r2SCAN on r2SCAN+rVV10 geometries predicts that a Si atom (bonded to N and H, and to 3 W of the surface) of intact adsorbed SiH3(NiPr2) on bare W(110) (coverage 0.88 per nm²) (remark: partly dissociated, with a bond stretched by over 18%; at best metastable, as a reacted form is lower) has a ground-state q_Bader(Si) of 1.71 e, a net Bader charge of the core-ionized silicon atom, core-hole charge included of 0.82 e and a Bader electrons gained by the adsorbate upon core-hole creation (overestimates the charge transfer) of 1.45.
r2SCAN on r2SCAN+rVV10 geometries gives a surface Si atom (bonded to 3 Si, and to Ni of the adsorbate; 0.1 Å below the adsorbate-free surface's top heavy atom) beside the adsorbed product of the step Si-H* + Ni(acac)2 → Si-Ni(acac)* + Hacac on H/Si(100)-(2×1) (1 ML, one H per dimer atom) (adsorption density 0.85 nm⁻²) (remark: the product may have lower forms) a ground-state q_Bader(Si) of 0.36 e and a net Bader charge of the core-ionized silicon atom, core-hole charge included of -0.98 e.
r2SCAN on r2SCAN+rVV10 geometries predicts that a surface Si atom (bonded to 3 O, and to C of the adsorbate; 3.3 Å below the adsorbate-free surface's top heavy atom) beside reacted CF2 (inserted into a surface Si-O bond) on a-SiO2 with F coverage of 4.1 nm⁻² (adsorption density 0.69 nm⁻²) (remark: one small patch, and a learned potential made the glass; the surface is metastable, as it has a lower form; other products may be lower) has a ground-state q_Bader(Si) of 3.12 e and a net Bader charge of the core-ionized silicon atom, core-hole charge included of 3.01 e.
r²SCAN gives Be on Si's site next to interstitial O in 4H-SiC (space group P63mc) (4H polytype, charge 0, on the Si site with 4 C at 1.89 to 1.90 Å) an average net Bader charge of 2 silicon atoms at a distance of 3.2 Å from the defect centre of 2.75 e, a Bader effective charge of an individual Si atom at a distance of 3.3 Å from the defect center of 2.75 e and a Bader effective charge of an individual C atom at a distance of 3.5 Å from the defect center of -2.73 e.
r2SCAN on r2SCAN+rVV10 geometries gives a Si atom (in SiH3; bonded to 3 H, and to Si of the surface) of the adsorbed product of the step Si-H* + SiH3(NiPr2) → Si-SiH3* + HNiPr2 on H:Si0.5Ge0.5(100)-(2×1) with both atoms of every dimer singly H-terminated (adsorption density 0.82 nm⁻²) (remark: one random arrangement of the alloy; the product may have lower forms) a ground-state q_Bader(Si) of 1.94 e, a net Bader charge of the core-ionized silicon atom, core-hole charge included of 0.86 e and a Bader electrons gained by the adsorbate upon core-hole creation (overestimates the charge transfer) of 0.87.
r2SCAN on r2SCAN+rVV10 geometries predicts that a Si atom (bonded to 2 Cl, and to 2 Si of the surface) of intact adsorbed SiCl2 on bare NiSi(010), in the setting Pnma, whose b is the shortest axis (coverage 0.89 per nm²) (remark: the thin slab distorts; the surface is metastable, as it has a lower form; at best metastable, as a reacted form is lower) has a ground-state q_Bader(Si) of 1.14 e, a net Bader charge of the core-ionized silicon atom, core-hole charge included of 0.27 e and a Bader electrons gained by the adsorbate upon core-hole creation (overestimates the charge transfer) of 1.40.
r²SCAN gives vacancy-mediated migration of silicon in trigonal Ni2Al3 (space group P-3m1) (substituting for Ni, as a complex with a vacant Ni site) a Q_Bader(Si), lowest-energy state of -1.83 e, a m_Si, lowest-energy state of 0 μ_B, a ΔV_rel (ground state) of 2.8 Å^3, a d_min(Si-Al) in the lowest-energy configuration of 2.48 angstrom and a d_min(Si-Ni) in the lowest-energy configuration of 2.50 angstrom.
r²SCAN gives the silicon–silicon complex (Si(Al)–Si(Al)) in AlAs (charge 0, atom: Si with 4 As at 2.34 to 2.41 Å, part of the defect) a Si Bader charge q (ground state) of 1.20 e.
r2SCAN on r2SCAN+rVV10 geometries predicts that a surface Si atom (bonded to 3 Co and 3 Si, and to Cl and Mo of the adsorbate; 0.1 Å below the adsorbate-free surface's top heavy atom) beside intact adsorbed MoOCl4 on CoSi2(111) (bare, Si-Co-Si termination) (adsorption density 0.91 nm⁻²) (remark: partly dissociated, with a bond stretched by over 18%; at best metastable, as a reacted form is lower) has a ground-state q_Bader(Si) of 0.72 e and a net Bader charge of the core-ionized silicon atom, core-hole charge included of -0.28 e.
r2SCAN on r2SCAN+rVV10 geometries predicts that a Si atom (bonded to 3 C and Cl) of intact adsorbed SiMe3Cl on pristine copper (100) substrate (adsorption density 0.99 nm⁻²) has a ground-state q_Bader(Si) of 2.80 e.
r²SCAN predicts that silicon in an interstitial position in hexagonal VN (space group P-6m2) has a net Bader charge of silicon of 1.82 e, a local magnetic moment on Si of 0 μ_B, a V_rel of 15.0 Å^3 and a d_min(Si-N) of 1.69 angstrom.
r2SCAN (VASP) predicts that Si replacing Au at the coherent twin interface with (111) twin plane in cubic Au (space group Fm-3m) has a silicon Bader net charge at the nearest site to the fault plane of 0.6 e, a minimum Si–Au separation for the site nearest the fault plane of 2.879 angstrom, an off-center displacement of Si at the site closest to the fault plane of 0.00 angstrom, a QTAIM charge of Si at a site remote from the fault of 0.6 e, a distance from Si to its nearest Au neighbor in the bulk-like region far from the fault of 2.878 angstrom and a Si off-site displacement (far from the fault plane) of 0.00 angstrom.